Computed values

C12H12CaN2O8 (P21/c) by r2SCAN+rVV10 → absolute value of eQV_zz/h at the nitrogen nucleus 2.07 MHz, highest ν_NQR(N) 1.60 MHz
Eu2GeMoO8 (No. 82) by r2SCAN → absolute value of eQV_zz/h at the molybdenum nucleus 5.67 MHz, highest ν_NQR(Mo) 1.70 MHz
Cu3AsS (No. 11) by r2SCAN → absolute value of eQV_zz/h at the sulfur nucleus 4.82 MHz, highest ν_NQR(S) 2.44 MHz
CaLaNi2 (Amm2) by r2SCAN → absolute value of eQV_zz/h at the lanthanum nucleus 20.6 MHz, highest ν_NQR(La) 4.33 MHz
silver gallium germanium sulfide (No. 82) by r2SCAN → absolute value of eQV_zz/h at the sulfur nucleus 21.3 MHz, highest ν_NQR(S) 12.3 MHz
Sc4CuGaAl2 (No. 166) by r2SCAN → absolute value of eQV_zz/h at the gallium nucleus 2.08 MHz, highest ν_NQR(Ga) 1.04 MHz, principal EFG component Vzz at the Al site 0.21 ×10²¹ V/m², (Vxx − Vyy)/Vzz at the Al site 0.00, absolute value of eQV_zz/h at the aluminum nucleus 0.749 MHz, highest ν_NQR(Al) 0.225 MHz
Ca2Zn3InGa4 (No. 115) by r2SCAN → absolute value of eQV_zz/h at the indium nucleus 107 MHz, highest ν_NQR(In) 17.9 MHz
Ca2InN (Cmcm) by r2SCAN → absolute value of eQV_zz/h at the nitrogen nucleus 0.846 MHz, highest ν_NQR(N) 0.797 MHz